Simulation summary

Q: What does HSE06 give for BeZnTe2 (space group P-4m2) (+1.6% uniaxial strain along [110], other dimensions held)?
A: The calculated band gap is 2.58 eV.

Q: What does HISS give for LaAlSi (space group P-6m2) (on the lattice of LaAlGe)?
A: The calculated band gap is 0.00 eV.

Q: What does HSE12s give for monoclinic Si (space group C2/m, No. 12)?
A: The calculated band gap is 0.77 eV.
Measurements on Si (diamond-type) find a band gap of 1.1 eV (indirect).

Task: estimate the DD-RSH-CAM result for rhombohedral La2O6SrZr (space group R3, No. 146).
Answer: calculated band gap 7.00 eV

Task: estimate the B1WC result for orthorhombic AgC2N3 (space group Pnma, No. 62) (+2% biaxial (001) strain at constant perpendicular cell length).
Answer: calculated band gap 4.93 eV

Q: What does WC give for alpha-SnS (space group Pnma) (+3% biaxial strain in the (001) plane)?
A: The calculated band gap is 1.03 eV.
As measured, unstrained SnS (Pnma) has a band gap of 1.07 eV.

Q: What does HSE03 give for orthorhombic AlCu3Zn2 (space group Cmmm, No. 65) (at the lattice parameters of Au3Zn2Al)?
A: The calculated band gap is 0.00 eV.

Q: What does rVV10 give for In2Al3PAs4 (space group I-4m2) (+2.4% shear strain between [001] and [100])?
A: The calculated band gap is 0.83 eV.